Simulation summary

At the ωB97M-V/SMD//B3LYP-D4 level, the aqueous cleavage of the Ge-H bond of GeH2(GeH3)-H (a cluster model of germanium) by HF (3 further explicit waters, etchant at 1 mol/L, direct path with no adduct) (remark: this method missed its lab check) shows a free energy of the pre-reaction complex with respect to the isolated reactants at 25 °C of 29.1 kJ/mol, a G(TS) − ΣG(isolated reactants) at 25 °C for Ge–F formation and Ge–H scission with transfer of 4 H of 145.2 kJ/mol and a free energy of the product complex with respect to the isolated reactants at 25 °C of 13.0 kJ/mol. According to r2SCAN-D4//ωB97X-D3(BJ), the gas-phase dissociation ZnMe(SMe) → Zn(SMe) + CH3 (remark: not checked against measurements) has a bond cleavage energy at 0 K of 2.89 eV. According to CCSD(T)//ωB97X-D3(BJ), the gas-phase silylation SiCl(CH3)3 + SiH4 → CH3SiCl(CH3)SiH3 + CH4 (remark: not checked against measurements) has a 298 K activation enthalpy for the singlet channel measured from the separated-reactant asymptote of 319.6 kJ/mol. According to r²SCAN, Si replacing Zr in monoclinic O2Zr [P2_1/c, no. 14] has a Bader charge on Si for defect charge state q = 0 of 3.28 e, a Bader charge on Si for defect charge state q = -1 of 2.51 e and a Bader charge on Si for defect charge state q = -2 of 1.90 e. According to r2SCAN+rVV10, a Pbcn HfO2 (100) slab in vacuum (6 cation layers) (orientation given for a 4.9 × 5.7 × 5.2 Å bulk cell, top and bottom each with 1 × (O exchanged for 2 F) per 30 Å²) (remark: not checked against measurements) has a cation interlayer distance d_1,2, counted from the surface and averaged over the two sides of the slab of 2.454 Å, a cation interlayer distance d_2,3, counted from the surface and averaged over the two sides of the slab of 2.452 Å and a cation interlayer distance d_3,4, counted from the surface and averaged over the two sides of the slab of 2.448 Å. According to transition-state theory on optB88-vdW//r2SCAN+rVV10, the reaction Ta(NMe2)5 → C10H29N5Ta* + H* (by C-H scission; Ta(NMe2)5 = pentakis(dimethylamido)tantalum) on clean Cu(111) (0.88 nm² supercell, gas pressure 10 Pa) (remark: r2SCAN+rVV10 missed its lab check on sticking probabilities; assumes that the H is carried off; crowded by its periodic images) has a log10 of the site-normalised net rate (s⁻¹) at 150 °C, parallel reactions not considered of 4.0, a log10 of the site-normalised net rate (s⁻¹) at 250 °C, parallel reactions not considered of 4.0, a log10 of the site-normalised net rate (s⁻¹) at 350 °C, parallel reactions not considered of 3.5 and a log10 of the site-normalised net rate (s⁻¹) at 450 °C, parallel reactions not considered of 3.0. At the transition-state theory on HSE06-D3(BJ)//r2SCAN+rVV10 level, HfCl4 adsorbed on a full inhibitor layer of (dimethylamino)trimethylsilane (bound by SiMe3(NMe2) + H* → SiC3H9* + C2H7N; 0.7 per nm²) on methylated amorphous SiO2 (a model of SiOCH), with 2.8 Si-CH3 and 1.4 OH per nm² (1.45 nm² cell, gas at 10 Pa) (remark: not checked against measurements; one patch of a glass that a learned potential made; the slab may have a lower form; with estimated vibrations) shows a log10(equilibrium coverage) of the molecularly adsorbed species at 250 °C, as a fraction of sites and with reactions neglected of -7.4. According to B3LYP-D4/C-PCM, TS2 (aqueous Si–O cleavage by NH2O⁻, Si(OSiH3)(OH)2-OSiH3 cluster model of SiO2) (3 further explicit waters, etchant at 1 mol/L, associative path; at this point: Si-O breaks) has an internuclear distance of the scissile Si–O bond to the leaving group of 2.369 Å and a magnitude of the imaginary frequency ν‡ of 187 cm-1.